Calculated properties

alpha-quartz SiO2 (P3221, no. 154), Si-site vanadium, with the pure elements as reservoirs / rev-vdW-DF2 with HSE06 band edges (remark: not checked against measurements) / defect formation energy at mid-gap: 2.15 eV / lowest-formation-energy charge state at midgap: 0.00 e
3R-MoS2 (R3m), interstitial Ru, with the pure elements as reservoirs / HSE06 hybrid DFT (remark: a lower state may be missing; a hybrid suits this metal reservoir poorly; not checked against measurements) / defect formation energy at mid-gap: 2.29 eV / lowest-formation-energy charge state at midgap: 0.00 e / defect formation energy at the valence band maximum (q = +2): 1.19 eV / defect formation energy at the valence band maximum (q = +1): 1.64 eV / defect formation energy at the valence band maximum (q = 0): 2.29 eV / defect formation energy at the valence band maximum (q = -1): 3.42 eV
wurtzite ZnO (P63mc), Li on Zn's site, with the pure elements as reservoirs / rev-vdW-DF2 with HSE06 band edges (remark: not checked against measurements) / defect formation energy at mid-gap: 0.30 eV / lowest-formation-energy charge state at midgap: -1 e
zincblende GeSi (F-43m, no. 216), Al_i, with the pure elements as reservoirs / HSE06 hybrid DFT (remark: a lower state may be missing; not checked against measurements) / defect formation energy at mid-gap: 2.99 eV / lowest-formation-energy charge state at midgap: 1 e / defect formation energy at the valence band maximum (q = +1): 2.44 eV
trigonal Te, Ni_i, with the pure elements as reservoirs / HSE06 hybrid DFT (remark: an unsure finite-size correction; a lower state may be missing; a hybrid suits this metal reservoir poorly; not checked against measurements) / defect formation energy at mid-gap: 0.36 eV / lowest-formation-energy charge state at midgap: 1 e / defect formation energy at the valence band maximum (q = +1): 0.00 eV / defect formation energy at the valence band maximum (q = 0): 0.49 eV
α-Al2O3 (R-3c), interstitial N, with the pure elements as reservoirs / r2SCAN with HSE06 band edges (remark: a lower state may be missing; not checked against measurements) / defect formation energy at mid-gap: 7.19 eV / lowest-formation-energy charge state at midgap: -1 e
diamond-cubic Ge (Fd-3m), interstitial Co, with the pure elements as reservoirs / rev-vdW-DF2 with HSE06 band edges (remark: an unsure finite-size correction; a lower state may be missing; not checked against measurements) / defect formation energy at mid-gap: 2.29 eV / lowest-formation-energy charge state at midgap: 0.00 e
polar orthorhombic HfO2 (Pca21, no. 29), Cr_i, with the pure elements as reservoirs / rev-vdW-DF2 with HSE06 band edges (remark: a lower state may be missing; not checked against measurements) / defect formation energy at mid-gap: 3.35 eV / lowest-formation-energy charge state at midgap: 3 e
InAs, Na_i, with the pure elements as reservoirs / HSE06 hybrid DFT (remark: a lower state may be missing; not checked against measurements) / defect formation energy at mid-gap: -0.39 eV / lowest-formation-energy charge state at midgap: 1 e / defect formation energy at the valence band maximum (q = +1): -0.60 eV
zincblende CdS (F-43m, no. 216), F_i, with the pure elements as reservoirs / r2SCAN with HSE06 band edges (remark: a lower state may be missing; not checked against measurements) / defect formation energy at mid-gap: -2.03 eV / lowest-formation-energy charge state at midgap: -1 e
2H-MoSe2 (P63/mmc, no. 194), O_Se, with the pure elements as reservoirs / HSE06 hybrid DFT (remark: not checked against measurements) / defect formation energy at mid-gap: -1.02 eV / lowest-formation-energy charge state at midgap: 0.00 e / defect formation energy at the valence band maximum (q = 0): -1.02 eV
alpha-GeTe (R3m), interstitial Mn, with the pure elements as reservoirs / rev-vdW-DF2 with HSE06 band edges (remark: a lower state may be missing; not checked against measurements) / defect formation energy at mid-gap: 1.20 eV / lowest-formation-energy charge state at midgap: 1 e